{"compound": "NaGaGeO4", "space_group": "I-4", "system": "Al substituting for Ga, 1 in 5", "method": "PBEsol", "energy of substitution [eV]": -2.85}
{"compound": "Ir6Zn3Al2Ga", "space_group": "Cmmm, No. 65", "method": "OFR2", "average volume per atom [Å3/atom]": 13.4}
{"compound": "FeSi-type cobalt monosilicide", "system": "Be-for-Si substitution, 25% Be", "method": "rSCAN", "calculated gap between the highest occupied and lowest unoccupied levels [eV]": 0.000}
{"compound": "YCu2BiO2Se2", "space_group": "P4mm, No. 99", "system": "Ti-for-Y substitution, 1 in 4", "method": "PBEsol+SOC", "remark": "doubtful: the moment doesn't fit the electron count, so bands are partly filled on this k-mesh", "total magnetization of the cell [μB]": 0.842, "maximum local spin moment [μB]": 0.668, "magnitude of the largest atomic orbital magnetic moment [μB]": 0.003}
{"compound": "Ag2PbBr4", "space_group": "C2/m, No. 12", "method": "PBEsol", "shortest interatomic distance [angstrom]": 2.572}
{"compound": "CuInTe2 (copper indium ditelluride)", "space_group": "Pmn2_1, No. 31", "system": "(100) surface plane, 8.8 Å film", "method": "PET-OMat-S+D3(BJ) (machine-learned potential)", "γ_surf [J/m²]": 0.47}
{"compound": "YPtPdIn", "space_group": "F-43m, No. 216", "method": "TM", "D(E) averaged from about 0.2 eV below to about 0.2 eV above EF [states/eV per atom]": 0.484, "Fermi-surface average of vF [10⁵ m/s]": 6.980}
{"compound": "La2Pd7PtAl6", "space_group": "Pm, No. 6", "method": "AM05", "remark": "doubtful: it includes the strain energy of another functional's geometry", "enthalpy of mixing ΔH_mix from the R-3m end members LaPt4Al3 and LaPd4Al3 [meV/atom]": 6.239}
{"compound": "BaScCuSe3", "space_group": "Cmcm, No. 63", "method": "r2SCAN", "me* [m_0]": 0.68}
{"compound": "Co5Ni", "space_group": "P-62m, No. 189", "method": "PET-OMat-S (machine-learned potential)", "formation energy per atom [eV atom⁻¹]": -0.01}
{"compound": "TaMo8", "space_group": "I4/mmm", "system": "(110) surface, 6.7 Å film", "method": "PBEsol", "D(E) averaged from about 0.2 eV below to about 0.2 eV above EF [states/eV per atom]": 0.974}
{"compound": "monoclinic lanthanum orthotantalate", "space_group": "P2_1/c, No. 14", "system": "Pb-for-Ta substitution, 25% Pb", "method": "HSE06", "cell length a [angstrom]": 7.748, "cell parameter along the b axis [angstrom]": 5.640, "unit-cell parameter c [angstrom]": 7.834, "avg. dopant–NN distance (6 neighbors) [angstrom]": 2.153, "relative variation of the volume per atom [%]": 2.743}